DFT results

Sc$_2$In$_2$GaN$_5$ (Immm), (010) surface, slab thickness = 6.8 Å | sX-LDA | calculated direct band gap 1.388 eV
Ca$_3$InN$_3$ (P6$_3$/m) | hybrid DFT (HSE06) | calculated direct band gap 1.800 eV
Ga$_4$SiO$_8$ (C2/m), (001) surface, slab thickness = 15.1 Å | r2SCAN+D4 | calculated direct band gap 1.881 eV
LiRhSe$_2$ (P$\bar{3}$m1), (10$\bar{1}$0) surface, slab thickness = 13.0 Å | hybrid DFT (HSE06) | calculated direct band gap 1.056 eV
Ga$_4$N$_3$P, thin film exposing the (11$\bar{2}$0) face, slab thickness of about 8 Å, indexed in the ordered cell, P atoms nearest the surface replaced with Sb | hybrid DFT (HSE06) | calculated direct band gap 1.232 eV
Rb2PdSe2 (Immm) | sX-LDA | calculated direct band gap 2.091 eV
RbKBi$_2$O$_4$ (C2), (100) surface, slab thickness = 13.1 Å | hybrid DFT (HSE06) | calculated direct band gap 3.099 eV
CdPo (F$\bar{4}$3m), (110) surface, slab thickness = 14.2 Å | DFT (r2SCAN) | calculated direct band gap 0.780 eV
Na$_2$Tl$_3$Br$_5$, thin film exposing the (100) face, with a thickness of about 13 Å, orientation given in the ordered crystal's own axes | DFT (r2SCAN) | calculated direct band gap 3.260 eV
AlB5N6 (C2), (100) surface, 11.9 Å film | HISS | calculated direct band gap 4.269 eV
CaBi2O4 (R-3m) | rev-vdW-DF2 | calculated direct band gap 2.581 eV
YLuS$_3$ (Cmcm), (110) surface, slab thickness = 7.1 Å | hybrid DFT (HSE06) | calculated direct band gap 2.817 eV
HgZnSeTe (Pmn2$_1$), (100) surface, slab thickness = 4.3 Å | DFT (r2SCAN) | calculated direct band gap 2.044 eV
BZrN$_2$Cl (I$\bar{4}$m2) | HSE06@PBE | calculated direct band gap 4.324 eV
HfGeN$_2$O (Cc) | hybrid DFT (HSE06) | calculated direct band gap 4.824 eV
Pb$_3$S$_2$Br$_2$ (C2/m) | DFT (r2SCAN) | calculated direct band gap 1.750 eV